## SiN adsorbed on Si-terminated tetragonal WSi2(112)
rev-vdW-DF2 results
remark: the surface itself rearranges
d_min(N–Si), adsorbate N to surface Si: 1.81 Å
d_min(N–W), adsorbate N to surface W: 2.25 Å
minimum Si(ads)-Si(surf) bond distance: 2.45 Å
d_min(Si–W), adsorbate Si to surface W: 2.70 Å
r(N–Si) within the adsorbate: 1.88 Å

## the reaction Ti(NH2)* → Ti(NH)* + H* on N/Ti-terminated TiN(100)
RPBE//rev-vdW-DF2 results
remark: this method puts whole depositions too far uphill
ΔE of reaction with adsorbates at infinite separation: 0.52 eV

## isolated neutral V–Zr atom pair, lowest-energy state found, classical scattering from the repulsive branch, as a function of c.m. collision energy
scalar-relativistic CCSD(T) results
remark: not checked against measurements; less sure, as one determinant describes the pair poorly
momentum-transfer cross section at 100 eV: 3.73 Å²
momentum-transfer cross section at 300 eV: 2.39 Å²
momentum-transfer cross section at 1000 eV: 1.32 Å²
momentum-transfer cross section at 3000 eV: 0.660 Å²

## neutral Ne atom interacting with a second neutral Ne atom in vacuum, lowest electronic state found, relative to the separated-atom limit
scalar-relativistic ωB97M-V results
remark: the same calculation in r2SCAN missed its lab check on noble gases' repulsion below 80 eV
interatomic potential at 1.4 Å: 6.004 eV
interatomic potential at 1.5 Å: 3.778 eV
interatomic potential at 1.6 Å: 2.372 eV
interatomic potential at 1.8 Å: 0.926 eV
interatomic potential at 2 Å: 0.352 eV
interatomic potential at 2.2 Å: 0.128 eV

## interstitial oxygen in amorphous gallium zinc oxide (Ga:Zn = 5:1), site that forms a peroxide in charge state 0, with O–Ga bond lengths of 2.06 and 2.07 Å for one O and 1.93 and 2.06 Å for the other, E_F at the CBM, referenced to ½O2
r2SCAN results
remark: a learned potential made the glass; not checked against measurements, and a related check on crystals missed; one site in one model
E_form, charge state 0: 0.54 eV
E_form, charge state -2: -2.27 eV

## aqueous conversion of [In(C6H4NO2)(H2O)4]²⁺ (octahedral, singlet, ligand bound by 1 carboxyl O and 1 ring N) to [In(C6H5NO2)(OH)(H2O)4]²⁺ (octahedral, singlet, ligand bound by 1 carboxyl O, protonated at ring N), balanced by liquid water; ligand, in any protonation state: picolinate
ωB97M-V/SMD//B3LYP-D4 with no outer waters results
remark: not checked against measurements
standard-state Gibbs free energy change (25 °C): 28.4 kJ/mol

## bare TiSi2 (001) substrate (C54 phase), Cl atom (bonded to Si; one of 2 alike) of intact adsorbed SiH2Cl2, 0.64 nm⁻² coverage
PBEsol ΔSCF on r²SCAN+rVV10 geometries results
remark: its lab check passed, but had no case like this; the thin slab distorts; the surface is metastable, as it has a lower form; at best metastable, as a reacted form is lower
Cl 2p3/2 core-level binding energy relative to E_F (calibrated against one experimental peak): 198.82 eV

## aqueous half-reaction [CeF5(H2O)2]⁻ + e⁻ ⇌ [CeF5]²⁻ + 2 H2O
ωB97M-V/C-PCM//B3LYP-D4 with no outer waters and a literature proton hydration energy results
remark: the same calculation in ωB97M-V/SMD missed its lab check
standard potential E° vs. SHE: 0.04 V

## isolated neutral Sr–Hg atom pair, lowest electronic state found, relative to the separated-atom limit
scalar-relativistic Hartree-Fock results
remark: not checked against measurements
interatomic potential at 0.35 Å: 10326.0 eV
interatomic potential at 0.4 Å: 7125.2 eV
interatomic potential at 0.45 Å: 5007.4 eV
interatomic potential at 0.5 Å: 3560.3 eV
interatomic potential at 0.6 Å: 1934.5 eV
interatomic potential at 0.7 Å: 1136.0 eV

## 4H-CSi, beryllium atom occupying a silicon lattice site (BeSi), 4H structure, h site of the Si sublattice, defect charge -2, 1 × 10^20 defects per cm³, scattering by free carriers omitted, mean over directions
PBEsol (partly with r²SCAN force constants) + T-matrix and Boltzmann transport results
remark: the same calculation in r2SCAN missed its lab check on dopants that give free carriers; the defect's scattering is probably a little low; the change in the bonds probably reaches beyond the atoms calculated
phonon thermal conductivity at 200 K: 639 W/(m·K)
phonon thermal conductivity at 400 K: 222 W/(m·K)
phonon thermal conductivity at 600 K: 136 W/(m·K)

## the gas-phase ion-pair formation e⁻ + MoF4(NH2) → MoF4⁻ + NH2⁺ + e⁻
r²SCAN-D4//ωB97X-D3(BJ) results
remark: not checked against measurements
thermodynamic energy threshold E_thr at 0 K: 12.00 eV

## SiH3(NEt2) adsorbed on hydroxylated α-Al2O3(0001), with 15.3 bridging OH per nm², intact molecule, surface coverage 0.73 nm^-2
r²SCAN+rVV10 results
distortion energy of the surface on adsorption: 0.02 eV
E_def(adsorbate): 0.05 eV
adsorbate-surface interaction energy relative to the deformed fragments: -0.81 eV
ΔE_c,nl on adsorption (nonlocal dispersion term): -0.42 eV

## gaseous VO2F⁻, doublet, anion of: fluorodioxovanadium
ωB97X-D3(BJ) results
center-to-ligand V-O separation: 1.631 Å
r(V-F): 1.842 Å
angle between the V–F and V–O bonds: 121 degrees
θ_O-V-O: 118 degrees

## monoclinic HfO2 [P21/c], S on O's site next to interstitial F, charge -1, on the O site with 3 Hf at 2.04 to 2.14 Å, atom: Hf with 6 O at 2.04 to 2.38 Å, 1 F at 2.14 Å and 1 S at 2.41 Å, 2.1 Å from the defect
r2SCAN results
ground-state Bader charge of Hf: 2.57 e
change in Hf Bader charge relative to the perfect crystal: -0.08 e

## single Bi adatom on free-standing monolayer h-BN with an H-terminated six-atom ring vacancy (6 rim atoms, one H each), initial adsorption site, periodic layer of 72 atoms per supercell
HSE06+rVV10 on r²SCAN+rVV10 geometries results
absolute HOMO level on the vacuum scale, atom side: -5.77 eV
absolute LUMO level on the vacuum scale, atom side: -2.96 eV

## Cl⁻ production by DEA to gas-phase Si(CF3)Cl2 with Si(CF3)Cl as the neutral fragment
r²SCAN-D4//ωB97X-D3(BJ) results
remark: not checked against measurements
thermodynamic energy threshold E_thr at 0 K: 0.00 eV

## isolated neutral Ne–W atom pair, lowest electronic state found, relative to the separated-atom limit
scalar-relativistic LDA results
remark: not checked against measurements; lacks spin-orbit coupling, which matters here
interatomic potential at 2.4 Å: 0.261 eV
interatomic potential at 2.6 Å: 0.099 eV
interatomic potential at 2.8 Å: 0.020 eV
interatomic potential at 3 Å: -0.016 eV

## interstitial H in a stack of amorphous Al2O3 between Mo(110) electrodes with 6.2 more O per nm², within the electrode, d = 3.3 Å from interface 1, 8.9×10¹³ cm^-2
r2SCAN results
remark: one site in one model; not checked against measurements
formation energy at the metal gate Fermi level, chemical potential from H2 molecules: 0.42 eV

## bare Pnma-NiSi(010) (shortest cell edge along b), surface Ni atom (bonded to H and 4 Si, and to Al of the adsorbate; 0.2 Å above the adsorbate-free surface's top heavy atom) beside reacted AlMe3 (split into C2H6Al (on Ni and Si) and CH3 (on Si)), 0.89 nm⁻² coverage
r²SCAN ΔSCF on r²SCAN+rVV10 geometries results
remark: its lab check passed, but had no case like this; the thin slab distorts; the surface is metastable, as it has a lower form; its calibration, in a metal, may not carry over; other products may be lower
Ni 2p3/2 core-level binding energy relative to E_F (calibrated against one experimental peak): 853.34 eV

## beta-N4Si3 [P63/m, No. 176], complex of a boron atom occupying a silicon lattice site and an oxygen atom occupying a nitrogen lattice site (BSi–ON), Cs geometry, charge q = 0
RPBE at r²SCAN's lattice results
mean separation of the defect's boron atom from 3 neighbouring nitrogen atoms: 1.493 Å
mean separation of the defect's oxygen atom from 2 neighbouring silicon atoms: 1.658 Å

## diamond (C), substitutional rhenium impurity (ReC), charge state -1, free-carrier scattering neglected
PBEsol (partly with r²SCAN force constants) + T-matrix and Boltzmann transport results
remark: the same calculation in r2SCAN missed its lab check on dopants that give free carriers; from a small supercell, whose images affect the defect strongly
κ_lat(300 K) at a defect concentration of 1×10¹⁷ cm⁻³: 2280 W/(m·K)
lattice component of the thermal conductivity at room temperature with 1 × 10¹⁸ defects per cm³: 2110 W/(m·K)
κ_L at room temperature with 1 × 10¹⁹ defects/cm³: 1410 W/(m·K)
phononic thermal conductivity at room temperature with 1 × 10²⁰ defects per cubic centimeter: 440 W/(m·K)

## NiAl (110), bare, reaction aniline → C6H6N* + H* (by C-H scission), lateral cell area: 0.92 nm²
r²SCAN+rVV10 results
remark: this method missed its lab check on barriers
surface reaction barrier starting from the adsorbed state: 1.17 eV
transition-state energy referenced to the reactants at infinite separation: 0.07 eV

## H atom loss on electron ionization of gaseous AlH2(CF3) leaving a rearranged AlH(CF3)⁺ cation and 2 free electrons
PBE0-D3(BJ)//ωB97X-D3(BJ) results
remark: not checked against measurements
thermodynamic energy threshold E_thr at 0 K: 9.76 eV

## the gas-phase dissociative ionization e⁻ + BMeI2 → BMeI + I⁺ + 2 e⁻
PBE0-D3(BJ)//ωB97X-D3(BJ) results
remark: not checked against measurements
thermodynamic energy threshold E_thr at 0 K: 13.86 eV